| compound | system | functional | remark | energy relative to AbbA BaCbA stacking [meV per unit cell] | d_int (distance between the layers' facing atomic planes) [Å] | electrostatic potential step Δφ across the slab (vacuum above minus below) [mV] |
|---|---|---|---|---|---|---|
| antiparallel Bi2Se3/InSe heterobilayer with AbbA AcBaC stacking (Bi2Se3 on top) | stacking written from the bottom layer up, anion sites capitalized, lattice mismatch fully accommodated by strain | r²SCAN+rVV10 | not checked against measurements | 89.42 | 3.777 | -35.1 |